DFT results

Crystal & Symmetry & Case & Theory & Remark & Result \\
\hline
reconstructed clean monoclinic HfO2(001) after O → 2 F replacement at a density of 8.5 per nm² & - & recoil ejection of HfF5 from the surface, HfF5 (bridging ligands included) kicked normal to and out of the surface, 1 Hf-O, 1 Hf-F and 5 F-Hf bonds to the surface, Hf lying 1.57 Å below the top atom, 1.06 nm² lateral cell, 0 K & r2SCAN molecular dynamics & not checked against measurements & estimated outward kinetic energy of the ejected HfF5 after a recoil of 20 eV 3.72 eV \\
amorphous InGaZnO_x (In/Ga/Zn molar ratio 5/1/6) & - & H atom (neighbours Zn at 1.60 Å (which has 3 O), Zn at 1.72 Å (4 O); nearest O at 2.66 and 2.70 Å) at interstitial H (charge -1; as H on metal; nearest metals Zn at 1.6 Å, Zn at 1.7 Å, In at 3.1 Å, In at 3.4 Å and Zn at 3.4 Å) & r2SCAN meta-GGA & such values missed their lab check, which had only other elements; a learned potential made the glass; usually not the lowest form at this charge; includes a lasting rearrangement of the glass & C_Q(²H) 0.068 MHz; electric-field-gradient (EFG) asymmetry η 0.46 \\
HZO & Pc & W_Hf-H_i, N↑ − N↓ equivalent to 2 μB at q = +1 and 1 μB at q = 0, higher-lying local minimum at q = +1 & HISS & a lower electronic state was found; such values missed their lab check & ΔE_rel at q = +1, initial geometry q = 0 3.64 eV; ΔE_rel at q = 0, initial geometry q = +1 2.14 eV \\
amorphous indium zinc oxide with an atomic In:Zn ratio of 1:3 & - & Zn atom (bonded to 4 O at 2.00 to 2.06 Å), quenched sample no. 7, free of defects & HSE06 on r2SCAN geometries & such values missed their lab check; a learned potential made the glass & ⁶⁷Zn quadrupolar coupling constant C_Q 33.1 MHz \\
diffusion of the Si vacancy along the coincidence interface of tetragonal WSi2(110) with Si-terminated 3C-SiC(111) & - & 4:9 coincidence cell, rotation angle 0.2°, SiC strained by -1.7% and -2.5% & r2SCAN meta-GGA & this method missed its lab check; an idealized interface & energy of the defect at the boundary minus that of the same defect in bulk WSi2 0.07 eV \\
corundum (alumina) & - & Ga_Al-Ga_Al, charge -1, spin 1/2, about C1 symmetry, nucleus: O with 3 Al at 1.81 to 1.92 Å and 1 Ga at 2.00 Å, 2.0 Å from the atom with the most spin & HSE06 hybrid DFT & this charge is never the stable one & ¹⁷O A-tensor eigenvalue of smallest magnitude -153 MHz; principal component of A(¹⁷O) with the second-largest magnitude -153 MHz; largest-magnitude principal value of the ¹⁷O hyperfine tensor -201 MHz; core spin-polarisation contribution to A_iso(¹⁷O) 10.4 MHz \\
4H-silicon carbide & P6_3mc & Be_Si-Ti_Si, 4H polytype, charge 0, spin 1, on the hexagonal site of Si and the quasi-cubic site of Si, about Cs symmetry, nucleus: Ti with 4 C at 1.99 to 2.06 Å, part of the defect, 4.33 Å from the atom with the most spin & PBEsol on HSE06 geometries & transition-metal guests' couplings missed their lab check; much of the isotropic part may be the PAW potential's error; the orbital term is left out, and may be large & isotropic hyperfine parameter a for ⁴⁷Ti -1.14 MHz \\
Mg-substituted GaAlAs2 (P-4m2, 6.25% of Ga atoms replaced, dopant density 6.8×10²⁰ cm⁻³) & - & atomically ordered alloy, neutral dopants on a regular lattice, r2SCAN cell of the dopant-free crystal & r2SCAN meta-GGA & not checked against measurements & difference in Fermi level depth in the valence band (with SOC minus without, undoped host, rigid bands, equal hole count) 0.087 eV \\
HfCp(NMe2)3 adsorbed on Si0.5Ge0.5(100), with OH on each dimer's Si and H on its Ge, on alternate sides of the row & - & adsorbed as the whole molecule, 0.82 per square nanometre & RPBE-D3//r2SCAN+rVV10 & not checked against measurements; one random arrangement of the alloy & Ead (negative values indicate attraction to the surface) -0.95 eV \\
H diffusion along the Σ3 (112)[1-10] symmetric tilt grain boundary in bcc Mo & - & - & RPBE & the same calculation in r2SCAN missed its lab check & relative energy of substitutional H, referenced to the most stable H state there 2.01 eV; E(H_i) − E(most stable H state there) 0.00 eV \\
InP & F-43m & ordered alloy with Y on 1 of 8 In sites, neutral In7YP8 cell of symmetry F-43m, in tension along [111], other stresses relaxed & r2SCAN meta-GGA & on a k-mesh that may miss the band edges & calculated HOMO–LUMO gap under 0% tensile strain (zero if the dopant introduces carriers) 1.17 eV; calculated HOMO–LUMO gap under 1% tensile strain (zero if the dopant introduces carriers) 1.11 eV; calculated HOMO–LUMO gap under 2.5% tensile strain (zero if the dopant introduces carriers) 1.01 eV; calculated HOMO–LUMO gap under 5% tensile strain (zero if the dopant introduces carriers) 0.82 eV; calculated HOMO–LUMO gap under 7.5% tensile strain (zero if the dopant introduces carriers) 0.60 eV; calculated HOMO–LUMO gap under 10% tensile strain (zero if the dopant introduces carriers) 0.38 eV \\
α-cristobalite SiO2(101) surface with 4.9 single silanol groups per nm² & - & band of the O-H stretch of weakly hydrogen-bonded OH bonded to Si (one mode per cell) at the reacting site after the step O-H* + Hf(MeCp)2Me(OMe) → O-Hf(MeCp)Me(OMe)* + MeCpH, 1.6 nm² per periodic cell & rev-vdW-DF2 & such values missed their lab check in r2SCAN+rVV10; the product may have lower forms & harmonic wavenumber 3591 cm⁻¹ \\
surface reaction MoCl4* + Si* → MoCl3* + SiCl* on the Si-terminated Mo5Si3(110) surface & - & - & harmonic transition-state theory on RPBE//rev-vdW-DF2 & the barrier may be far too high, as the path may not begin at the reactant's lowest pose; the path may not begin at the reactant's pose & log10 of the reverse rate constant in s⁻¹ at 300 °C, per site at unit coverages -5.4 \\
gas-phase reaction Si(OCH3)4 + CH3CH2OH → Si(OCH2CH3)(OCH3)3 + CH3OH & - & - & r2SCAN-D4//ωB97X-D3(BJ) & the same calculation in ωB97M-V missed its lab check on activation energies & H(TS) − H(separated reactants) at 298 K on the singlet (S = 0) surface 70.6 kJ mol⁻¹ \\
precursor complex in the gas-phase ligand metathesis of WH2(O)Cl2 with BH3 giving WH3(O)Cl and BH2Cl & - & singlet state & PBE0-D3(BJ)//ωB97X-D3(BJ) & not checked against measurements & enthalpy change from the free reactants at 298 K -104.1 kJ mol⁻¹ \\
a-In2O3 with interstitial H & - & charge -1, as a hydroxyl whose O is bonded to In at 2.34 Å, In at 2.37 Å, In at 2.38 Å, In at 2.48 Å, with the next O 1.76 Å from H & r2SCAN meta-GGA & a learned potential made the glass; this method's wavenumbers just missed their lab check & O-H stretching frequency in the harmonic approximation 3365 cm⁻¹; O-H bond length 0.983 Å; Bader charge of H 0.60 e \\
SiH3Cl* → SiH2Cl* + H* on Ni/Si-terminated NiSi(111) with 2.6 preadsorbed PF3 per nm² & - & slab cell with a surface area of 1.16 nm² & RPBE//rev-vdW-DF2 & the clean surface's value is doubtful & ΔETS relative to the clean surface (gas-phase reference for both) 0.65 eV \\
W(110)–amorphous SiO2–W(110) junction with O added at an areal density of 1.8 nm⁻² & - & Al on Si's site (3.0 Å into the amorphous SiO2 from the electrode's outer plane; nearest its centre are Al at 0.0 Å, O at 1.7 Å and O at 1.7 Å) in a stack & PBEsol on r2SCAN geometries & atoms' shifts narrowly missed their lab check; one small model of the interface; the stack has a lower, rebuilt form; includes a wider rearrangement of the stack & initial-state O 1s BE shift due to the defect for the atom with the lower of 2 distinct values 1.7 Å from its center -1.26 eV; defect-induced initial-state O 1s binding-energy shift for one atom 1.7 Å from the defect center (higher-valued of 2 site types at that distance) -1.01 eV; initial-state O 1s BE shift due to the defect for the atom with the lower of 2 distinct values 1.8 Å from its center -1.25 eV; defect-induced initial-state O 1s binding-energy shift for one atom 1.8 Å from the defect center (higher-valued of 2 site types at that distance) 0.61 eV; defect-induced initial-state Si 2p CLS of a single atom at 2.9 Å from the centre of the defect -0.70 eV; defect-induced initial-state O 1s CLS of a single atom at 3.1 Å from the centre of the defect 0.23 eV \\
PtSi (platinum silicide) & Pnma & Cl substituting for Pt in an off-center position & RPBE + defect scattering theory & not checked against measurements; the crystal distorts easily, so it may depend on the cell; another form may be the real one & isotropic average of the dilute-limit defect resistivity per at.% 63.1 μΩ cm per at.% \\
dissociation of adsorbed SiHN(C(CH3)(NCH(CH3)2))(CH(CH3)2) into adsorbed iPr-amd and adsorbed SiH on Co/Si-terminated CoSi2(110) & - & iPr-amd: N,N'-diisopropylacetamidinate & optB88-vdW//rev-vdW-DF2 & not checked against measurements & reaction energy for separately adsorbed reactants and products -0.45 eV \\
inward diffusion of N at the Si/Ti-terminated Ti5Si3(0001) surface & - & 2.1 N atoms/nm², from its most stable site up to 2.15 Å deep to that 2.15 to 4.3 Å deep & RPBE + harmonic transition-state theory on rescaled rev-vdW-DF2 geometries and vibrations & not checked against measurements & log10 k (k in s⁻¹) at 200 °C -20.8; log10 k (k in s⁻¹) at 300 °C -14.9; log10 k (k in s⁻¹) at 400 °C -10.7 \\
third intermediate in the aqueous cleavage of the Si-N bond of Si(NH2)2(OH)-NH2 (a cluster model of silicon nitride) by H3PO4 with H3O⁺ & - & 3 further explicit waters, etchant at 1 mol/L, its parts already together, associative path; at this point: adduct & ωB97M-V/SMD//B3LYP-D4 & - & WBI(Si–N_leaving) 0.47; IAO-derived charge of the silicon center 1.77 e; intrinsic atomic orbital (IAO) charge of the departing nitrogen -0.76 e \\
amorphous indium zinc oxide with an atomic In:Zn ratio of 2:1 & - & O atom (neighbours Zn at 2.13 Å (which has 4 O), In at 2.16 Å (6 O), In at 2.16 Å (5 O), In at 2.24 Å (6 O); 1.73 Å from the defect) at an O vacancy (charge +2; the missing O was bonded to 3 In and 1 Zn; nearest metals Zn at 2.0 Å, In at 2.4 Å, In at 2.5 Å, In at 2.6 Å and In at 3.3 Å) & LAK ΔSCF on r2SCAN geometries & not checked against measurements; a learned potential made the glass; without the cell's charged background, about 0.2 eV higher per unit of positive charge & O 1s XPS binding energy shift vs. the mean over O atoms in the defect-free film 0.53 eV \\
H_i in the interfacial region of SiO2 on Si(111) & - & distance to interface 1 = 3.4 Å, in a-SiO2, CN(O) = 1 at q = +1, CN(Si) = 1 at q = -1 & HSE06 hybrid DFT & one site in one model; one charge is only metastable; its rebonding leaves an atom further out short of a bond; the H stays a proton, with its electrons on the stack's own atoms; this method missed its lab check & (+1/0) charge transition level above the Si VBM 1.63 eV; EC − Et (+1/0, Si) -0.51 eV; +1/0 CTL referenced to the VBM of amorphous SiO2 5.17 eV; thermodynamic transition level (+1/0), energy below the conduction band minimum of amorphous SiO2 2.30 eV \\